First-principles data

Crystal	Symmetry	Functional	Result
CsCo<sub>2</sub>P<sub>2</sub>	I4/mmm, tetragonal	r²SCAN	Co 3d projected DOS at the Fermi level (states/eV per Co atom) 0.54; P 3p projected DOS at the Fermi level (states/eV per P atom) 0.29
Sc6NiSi2	P-62m	r²SCAN	mean ε2 over 800–2500 nm (interband only, no Drude term) 29
MgAl<sub>5</sub>	P1, triclinic	r²SCAN	closest Al–Al contact distance 2.79 Å; closest Mg–Al contact distance 2.88 Å
LuMo6Se8	R-3	r²SCAN	L* value 73; CIELAB a* (+ red, − green) 2; b* 3; CIE 1976 a,b chroma 4
ScGa	Cmmm, orthorhombic	r²SCAN	average volume of scandium atoms by Bader partitioning 12.4 Å3; average volume of gallium atoms by Bader partitioning 24.8 Å3
Ti<sub>2</sub>NbAlB<sub>8</sub>	P6/mmm, hexagonal	r²SCAN	mean atomic volume 8.7 Å³/atom
CrVO<sub>3</sub>	P-1, triclinic	r2SCAN+U	energy above the ground-state hull 7 meV per atom; mass per unit volume 5.05 g/cm^3
TaNiIrPt	I-4m2, tetragonal	r²SCAN	ω<sub>p</sub> 4.69 eV; Fermi-surface rms average of v<sub>F</sub> 4.31 ×10⁵ m/s; ρ<sub>0λ</sub> product 11.3 ×10⁻¹⁶ Ω m²; smallest intraband plasma frequency 4.24 eV; ω<sub>p</sub>,max 5.47 eV; product of resistivity and electron mean free path along the most favourable axis 8.09 ×10⁻¹⁶ Ω m²
Cs<sub>3</sub>SrPu<sub>2</sub>O<sub>9</sub>	Cm, monoclinic	r²SCAN	calculated VBM–CBM gap 0.74 eV
SrMg2CoH8	P-3m1	HSE06	largest sphere-integrated Co moment magnitude 0.73 μB
V<sub>3</sub>Mo<sub>3</sub>B<sub>4</sub>	Amm2, orthorhombic	r²SCAN	V 3d projected DOS at the Fermi level (states/eV per V atom) 0.95; Mo 4d projected DOS at the Fermi level (states/eV per Mo atom) 0.46; B 2p projected DOS at the Fermi level (states/eV per B atom) 0.080
Y<sub>8</sub>Ge<sub>5</sub>As	I-4, tetragonal	r²SCAN	stiffness coefficient c<sub>16</sub> -1.3 GPa